[DFT-PBEsol] Ti-Ru-Rh compound Ti3RuRh2 (P4/mmm): formation energy per atom = -0.7 eV/atom
[hybrid DFT (HSE06)] Ag4Pd2GaAl (P-6m2) (remark: doubtful: it includes the strain energy of another functional's geometry): formation energy per atom = -0.3 eV/atom
[DFT (LDA)] ordered Si0.5Ge0.125Sn0.375 (Amm2): formation energy per atom = 0.1 eV/atom
[PBEsol+D3(BJ)] B4PAs2Sb (Pmm2): formation energy per atom = 0.0 eV/atom
[DFT (LDA)] Cu2CdGeSSe3 (Cm): formation energy per atom = -0.3 eV/atom
[WC] ordered BaSrTiSe3.5S0.5 (P1) (remark: doubtful: it includes the strain energy of another functional's geometry): formation energy per atom = -1.7 eV/atom
[PET-MAD-S 1.6 (machine-learned potential)] VGeP (P4/nmm): formation energy per atom = -0.3 eV/atom
[DFT (r2SCAN)] Sr2AuO2Cl (R-3m): formation energy per atom = -2.3 eV/atom
[GAM] Sr2OPo (P4/nmm): formation energy per atom = -1.8 eV/atom
[DFT-PBEsol] CdMg6S7 (cadmium magnesium sulfide) (R3m): formation energy per atom = -1.3 eV/atom
[DFT (r2SCAN)] Sc-Ti-Ag compound ScTi3Ag4 (I4mm): formation energy per atom = -0.1 eV/atom
[DFT-PBEsol] Ti3Cu4Ge2 (titanium copper germanide) (P-62m): formation energy per atom = -0.4 eV/atom